harmonic transition-state theory on RPBE//rev-vdW-DF2 predicts that SiH2I2(ads) → SiHI2(ads) + H(ads) on C54-TiSi2(131) (Si/Ti termination, a < b < c) (remark: it probably has a faster way to split) has a log10 of the reverse rate constant in s⁻¹ at 300 °C, per site at unit coverages of 5.7 and a base-10 logarithm of the reactive sticking coefficient at 300 °C of 0.0.
LAK on r²SCAN geometries predicts that a Zn atom (bonded to 4 O; 1.78 Å from the defect) at an O vacancy with one H 4.0 Å away (charge +1; as H on metal; the missing O was bonded to 1 In and 2 Zn; the metals nearest to the vacant site are Zn at 1.8 Å, In at 2.2 Å, Zn at 2.3 Å, In at 2.8 Å and Ga at 3.1 Å) in a-InGaZnO4 obtained at a quenching rate of 270 K ps⁻¹ (remark: such values missed their lab check; a learned potential made the glass; includes a lasting rearrangement of the glass) has a C_Q (e²qQ/h) of ⁶⁷Zn of -20.3 MHz.
HSE06 on r²SCAN+rVV10 geometries gives non-polar orthorhombic (Pbcn) HfO2 with Y on 6.25% of the cation sites and compensating vacancies on 1.56% of the O sites (clamped to the polar phase's (001) plane at -2% biaxial strain, in its own lowest orientation, one quasi-random Hf30Y2O63 cell) (remark: not checked against measurements) an offset of the highest occupied level from that of the polar Pca2_1 film, aligned at the anions of -0.33 eV and a ΔEC relative to the polar Pca21 film (aligned at the anions) of -0.26 eV.
PW6B95-D3(BJ)//ωB97X-D3(BJ) predicts that the gas-phase protolysis Mo(N(CH3)2)4 + HCOOH → Mo(N(CH3)2)3(HCOO) + HN(CH3)2 (remark: the same calculation in ωB97M-V missed its lab check on transition metals' reaction enthalpies) has a 298 K reaction enthalpy of -54.8 kJ mol⁻¹.
G0W0@ωB97X-D3(BJ)//ωB97X-D3(BJ) predicts that gaseous InMe2Ph (name: dimethyl(phenyl)indium) (remark: not checked against measurements) has an EB of occupied level 14 (numbered from the HOMO, degenerate levels grouped) of 21.4 eV, an EB of occupied level 15 (numbered from the HOMO, degenerate levels grouped) of 23.0 eV, an EB of occupied level 16 (numbered from the HOMO, degenerate levels grouped) of 23.4 eV, an EB of occupied level 17 (numbered from the HOMO, degenerate levels grouped) of 23.7 eV, an EB of occupied level 18 (numbered from the HOMO, degenerate levels grouped) of 23.8 eV and an EB of occupied level 19 (numbered from the HOMO, degenerate levels grouped) of 23.8 eV.
DFT-HSE06 gives C incorporated on the O sublattice complexed with Mg incorporated on the Ga sublattice (CO–MgGa) in β-gallium oxide (charge 0, spin 1/2, on the O site with 3 Ga at a mean 1.91 Å and the Ga site with 6 O at a mean 2.00 Å, about C1 symmetry, nucleus: Ga with 6 O at 1.89 to 2.09 Å, 4.47 Å from the atom with the most spin) (remark: the isotropic part lacks core polarization) a smallest-magnitude principal value of the ⁶⁹Ga hyperfine tensor of 16.9 MHz, a ⁶⁹Ga principal hyperfine coupling constant (second largest in magnitude) of 17.0 MHz and a principal value of A(⁶⁹Ga) with the greatest magnitude of 20.5 MHz.
r²SCAN+rVV10 predicts that one triplet O2 molecule in vitreous SnO2 (at one cell's bottleneck, in a ring of 5 Sn and 5 O atoms, centred 1.66 Å from the nearest atom of the undisturbed glass, closest contact O to O 2.20 Å, at the transition state) (remark: a learned potential made the glass; bonds of the glass change; the search can miss sites where the gas takes an electron or reacts; one of the path's saddles is unconfirmed, so the barrier may be too low) has an overall charge on the molecule by Bader partitioning of -0.22 e, a guest-to-free-molecule spin moment ratio of 0.89, a separation of the bonded atoms in the molecule of 1.253 Å, a largest single-atom displacement of the glass network of 1.80 Å, a distortion energy of the glass matrix of 2.65 eV and a ΔE_strain remaining in the host after gas removal of 1.06 eV.
DFT-HSE06 predicts that the indium vacancy (V_In) close to the interface of arsenic-terminated In0.5Ga0.5As(001) with Al2O3 (distance 2.3 Å into In0.5Ga0.5As from interface 2, As-terminated (001) lower face of In0.5Ga0.5As meeting Al2O3, site coordinated by 4 As) (remark: one site in one model) has a M_tot (spin) for charge state -2 of 1 μ_B, a d_min(As–As) across the vacancy, q = -2 of 3.33 Å and a largest atomic Hirshfeld spin population, on As, charge state -2 of 0.75 μ_B.
DFT-HSE06 predicts that a substitutional Ga dopant complexed with an interstitial Cr atom (Ga_Si–Cr_i) in silicon (charge +1, spin 2, about Cs symmetry, nucleus: Si with 3 Si at 2.34 to 2.39 Å, 1 Ga at 2.45 Å and 1 Cr at 2.76 Å, 2.76 Å from the atom with the most spin) (remark: the isotropic part lacks core polarization) has a weakest principal silicon-29 hyperfine coupling of -1.80 MHz, an intermediate-magnitude principal value of the ²⁹Si hyperfine tensor of -1.94 MHz and a largest-magnitude principal value of the ²⁹Si hyperfine tensor of -8.07 MHz.
transition-state theory on HSE06-D3(BJ)//r²SCAN+rVV10 gives the reaction N-Si(SiCl3)Cl2* + N2H4 → N-Si(SiCl3)Cl(NHNH2)* + HCl (co-reactant's ligand exchange; following N-H* + Si2Cl6 → N-Si(SiCl3)Cl2* + HCl; the grafted Si is bonded to one NH of the surface; SiCl3 = trichlorosilyl) on (0001) surface of β-Si3N4 covered by 6.0 NH2 and 6.0 NH per nm² (surface supercell of 1.50 nm²) (remark: r2SCAN+rVV10 missed its lab check on barriers; a higher saddle may lie on the way; the products lie above the transition state) a log10 of the number of barrier crossings per second per free site from the gas at 1 Torr, 100 °C of -1.8, a log10 of the number of barrier crossings per second per free site from the gas at 1 Torr, 200 °C of -1.0, a log10 of the number of barrier crossings per second per free site from the gas at 1 Torr, 300 °C of -0.5, a log10 of the number of barrier crossings per second per free site from the gas at 1 Torr, 400 °C of -0.1, a common logarithm of the rate constant in s⁻¹ for the adsorbed reactant to cross the barrier at 100 °C of 2.2 and a common logarithm of the rate constant in s⁻¹ for the adsorbed reactant to cross the barrier at 200 °C of 4.7.
HISS predicts that Cl on O's site in amorphous Ga-Zn oxide (Ga:Zn = 2:1) (at an O site originally bonded to Ga at 1.94 Å, Zn at 1.97 Å, Zn at 1.98 Å, Ga at 2.13 Å, Fermi level at the conduction band minimum, against ½Cl2 and ½O2) (remark: a learned potential made the glass; not checked against measurements; one site in one model) has an E_f (q = +1) of 2.74 eV and an E_f (q = -1) of 2.59 eV.
r²SCAN+rVV10 predicts that Ga:ZrO2 in the antipolar Pbca phase, 12.5 cation% Ga, with compensating V_O on 3.12% of O sites (εxx = εyy = 0% referred to the polar phase's (111) plane, this phase's own lowest-energy orientation, one SQS realization, Zr28Ga4O62) (remark: not checked against measurements) has a smallest pseudocubic lattice constant of 5.022 Å, an intermediate pseudocubic lattice parameter of 5.072 Å and a max(apc, bpc, cpc) of 5.243 Å.
RPBE gives O diffusion along the Σ9 (114)[1-10] symmetric tilt grain boundary in bcc W (remark: the same calculation in r2SCAN missed its lab check) an E_segr vs the solute in its ground-state site in bulk W (<0 = bound) of -2.84 eV.
DFT-r2SCAN gives an O atom (bonded to 2 In and 1 Ga; 2.64 Å from the defect) at an O vacancy holding one H (charge +1; as H on metal; the missing O was bonded to 1 In and 2 Ga; nearest metals Ga at 1.8 Å, In at 2.3 Å, Zn at 2.8 Å, Zn at 2.8 Å and Zn at 3.1 Å) in amorphous oxide with a metal composition of In:Ga:Zn = 1:2:1 (remark: not checked against measurements; a learned potential made the glass; without the cell's charged background, about 0.2 eV higher per unit of positive charge; with the core hole its sign may differ) an initial-state O 1s core-level shift (CLS) from the mean O binding energy in the defect-free film of -0.12 eV and an initial-state O 1s core-level binding energy shift relative to the same atom in the defect-free structure of 0.12 eV.
ωB97M-V/SMD//B3LYP-D4 gives the aqueous cleavage of the Ti-N bond of Ti(OOH)(OH)2-NHTi(OH)3 (a cluster model of titanium nitride in peroxide) by H3PO4 (1 M etchant, 3 more waters treated explicitly, bond from the metal to the incoming group forms first) (remark: this method missed its lab check; the change with temperature is unreliable; the metal has fewer neighbors than in many solids, so may react far more easily than its film; the metal may hold too few waters; ωB97M-V's barriers on metals are below measured ones; forms with a further bridge, which can be much lower, were left out) a Gibbs free energy barrier at 80 °C (largest rise from the reactants or any preceding minimum) of 31.1 kJ mol⁻¹, a log10 of the pseudo-first-order Eyring rate constant per bond in s⁻¹ at 80 °C and 1 mol/L etchant of 8.3, a Gibbs free energy barrier at 160 °C (largest rise from the reactants or any preceding minimum) of 31.1 kJ mol⁻¹ and a log10 of the pseudo-first-order Eyring rate constant per bond in s⁻¹ at 160 °C and 1 mol/L etchant of 9.2.
DFT-HSE06 predicts that Cl incorporated on the O sublattice complexed with Si incorporated on the Al sublattice (ClO–SiAl) in corundum (alumina) (charge +1, spin 1/2, about C1 symmetry, nucleus: O with 1 Si at 1.68 Å and 3 Al at 1.88 to 2.12 Å, 1.68 Å from the atom with the most spin) (remark: this charge is never the stable one) has an oxygen-17 hyperfine interaction tensor eigenvalue closest to zero of -85.2 MHz, a ¹⁷O HFC principal value Aii (second largest in magnitude) of -86.0 MHz, a ¹⁷O HFC principal value Aii (greatest in magnitude) of -111 MHz and a core correction A1c to the ¹⁷O Fermi-contact hyperfine coupling of 4.95 MHz.